Calculated properties

FeTa5 in P4/mmm was studied in HSEsol, where its electronic DOS in a window of about ±0.2 eV centered on the Fermi energy equals 0.741 states/eV per atom, its spin polarization near the Fermi level equals 14.65 %, its G_Hill equals 64.09 GPa, its isotropic Young's modulus in the Voigt–Reuss–Hill (VRH) scheme equals 173.4 GPa, its elastic modulus C11 equals 291.3 GPa and its elastic modulus C12 equals 134.8 GPa.
Cu2In2Ni2TiZr in P-4m2 (on the lattice of ZrTiPd2Cu2In2) was studied in DFT-PBEsol, where its calculated band gap Eg equals 0.0 eV.
AuPt in P-3m1 was studied in DFT-r2SCAN, where its (ρλ)_ab equals 6.695 10⁻¹⁶ Ω m² and its ρ × λ parallel to the c axis equals 11.49 10⁻¹⁶ Ω m².
Within DFT-r2SCAN, Ca4PBr5 in C2/m is found to have a softest optical mode frequency at q = 0 (negative if unstable) of 45.85 cm-1, a relative permittivity εr (electronic contribution, averaged over directions) of 3.613 and a long-wavelength index of refraction (isotropic average) of 1.901.